First-principles data

With r2SCAN, we obtain for BaSr2Cl6 [P-6] (-1.5% biaxial strain in the (0001) plane) an electron effective mass m* of 0.59 m_0.
Calculations on monoclinic hafnium oxide [P21/c] (+3.6% shear strain between [100] and [010]) with PBE yield an electron effective mass m* of 1.47 m_0.
Calculations on monoclinic Zn2GeSiN4 [Pc] (+0.75% biaxial strain in the (001) plane) with PBEsol yield an electron effective mass m* of 0.25 m_0.
With PBEsol, we obtain for monoclinic AgCu7O4 [P2/m] (-0.75% biaxial strain in the (010) plane) (remark: doubtful: the k-points may have missed a band edge, or a crossing of bands) an electron effective mass m* of 0.99 m_0.
With PBE, we obtain for rhombohedral Cs4BaBr6 [R-3c] (+2.4% uniaxial strain along [11-20]) an electron effective mass m* of 0.39 m_0.
Calculations on a 2D sheet of PbTiBr6 (+3.2% uniaxial strain along a shortest lattice vector, other dimensions held) with GLLB-SC yield an electron effective mass m* of 3.48 m_0.
With PBE+D3, we obtain for rhombohedral ordered SnS1.75Se0.25 [R3m] (+2% uniaxial strain along [0001]) an electron effective mass m* of 0.44 m_0.
Calculations on pyrite-type ruthenium disulfide (at 3 GPa) with r2SCAN yield an electron effective mass m* of 0.36 m_0.
Calculations on rhombohedral MgAl2S2Se2 [R-3m] (-2.4% biaxial strain in the (0001) plane, other dimensions held) with PBE+D3(BJ) yield an electron effective mass m* of 0.42 m_0.
With WC, we obtain for HgZn3S4 [P3m1] (+2.25% shear strain between [1-100] and [11-20]) an electron effective mass m* of 0.13 m_0.
Calculations on YSc6InN8 [Pmm2] with PBE (remark: doubtful: the gap is so narrow that the bands may be inverted) yield an electron effective mass m* of 0.27 m_0.
With GLLB-SC, we obtain for double perovskite Cs2AgInF6 [Fm-3m] (-3% uniaxial strain along [001]) an electron effective mass m* of 0.50 m_0.
Calculations on zinc oxide (-2% uniaxial strain along [1-100]) with r2SCAN+D3(BJ)-ATM yield an electron effective mass m* of 0.19 m_0. Measurements on unstrained ZnO (wurtzite, P63mc) find an electron mass of 0.275 m_e (6 K, cyclotron resonance).
With PBE+D3(BJ), we obtain for trigonal InGa3Te2Se2 [P3m1] an electron effective mass m* of 0.09 m_0.
Calculations on orthorhombic Ti2N2FBr [Pmm2] with r2SCAN (remark: doubtful) yield an electron effective mass m* of 0.52 m_0.
With r2SCAN, we obtain for monoclinic InCu7O4 [C2/m] an electron effective mass m* of 0.20 m_0.
Calculations on monoclinic ordered Mg0.5Zn0.5O [Pm] with PBE yield an electron effective mass m* of 0.26 m_0.
With PBEsol, we obtain for tetragonal KLaTiO4 [P4/nmm] (-1.6% biaxial strain in the (001) plane) an electron effective mass m* of 0.80 m_0.
With r2SCAN, we obtain for Y6InAlN8 [C2/m] (remark: doubtful) an electron effective mass m* of 0.34 m_0.
With WC, we obtain for hexagonal Y2ScAlO6 [P-6m2] an electron effective mass m* of 0.89 m_0.
Calculations on tetragonal KLaTi2O6 [P4/mmm] (-2.4% biaxial strain in the (001) plane) with AM05 (remark: doubtful) yield an electron effective mass m* of 0.58 m_0.
Calculations on cubic LaYSc2O6 [Fm-3m] with PBEsol yield an electron effective mass m* of 0.56 m_0.
With optB88-vdW, we obtain for hexagonal ordered W0.25Mo0.75S2 [P-6m2] (+0.5% biaxial strain in the (0001) plane) an electron effective mass m* of 0.63 m_0.
With PBE, we obtain for rhombohedral lithium hexafluorophosphate [R-3] (+3% biaxial strain in the (0001) plane, other dimensions held) an electron effective mass m* of 0.83 m_0.